MoCaO₃ (space group No. 14)
functional: r2SCAN+U and HSE06
static permittivity: 23.1

K2NiF4 (space group I4/mmm)
functional: r2SCAN+U and HSE06
static permittivity: 6.0